Calculated properties

Calculations on Mg2Rh2Al (space group P4/mbm) with r²SCAN yield a calculated electronic band gap of 0.00 eV.

With GGA-PBEsol, we obtain for a (100)-oriented surface of Pd$_3$Pt$_4$ (space group Immm) (5.5 Å thin film) a calculated electronic band gap of 0.00 eV.

Calculations on a (100)-oriented surface of Ag$_5$SrSe$_4$ (space group Immm) (8.4 Å thin film) with HSE yield a calculated electronic band gap of 0.95 eV.

With r²SCAN, we obtain for a (100)-oriented surface of La$_2$NBi (space group P4/nmm) (4.8 Å thin film) a calculated electronic band gap of 0.94 eV.

Calculations on the (100) surface of Hf2AlSi2 (space group Immm) (9.6 Å film) with HSE yield a calculated electronic band gap of 0.00 eV.

Calculations on a (001)-oriented surface of PbLaO$_2$Cl (space group P2$_1$/m) (15.8 Å thin film) with GGA-PBEsol yield a calculated electronic band gap of 3.09 eV.

Calculations on ZrTa5Nb4 (space group P4/mmm) with HSE yield a calculated electronic band gap of 0.00 eV.

Calculations on RaS$_2$ (space group C2/c) with HSE12s yield a calculated electronic band gap of 2.78 eV.

With r²SCAN, we obtain for the (110) surface of RuPtZnAl (space group F-43m) (8.5 Å film) a calculated electronic band gap of 0.00 eV.

With DFT-LDA, we obtain for Ni$_2$LaMgAs$_2$ (space group P$\bar{3}$m1) a calculated electronic band gap of 0.00 eV.

With mBEEF, we obtain for Zn2PCl (space group I-42d) a calculated electronic band gap of 2.63 eV.

With TM, we obtain for GaPtBa (space group P2$_1$3) a calculated electronic band gap of 0.00 eV.